Crystal	Case	Method	Remark	Energy of the initial state relative to the neutral site alone and H2O in the gas [eV]
near-interface V_O at Si(001)/SiO2, interface model 2	1.4 Å into the amorphous SiO2 from interface 1, total charge 0, reaction: Si-Si + H2O → Si-OH + H-Si	RPBE	one path at one site in one model; the reactants have a lower arrangement; not checked against measurements	0.62
an O vacancy near the interface of Si4O5N2 on Si(001)	0.3 Å into the amorphous Si4O5N2 from interface 1, total charge 0, reaction: Si-Si + H2O → Si-OH + H-Si	HSE06 hybrid DFT	one path at one site in one model; an end point may not be fully relaxed; the path dips below its start; not checked against measurements	1.24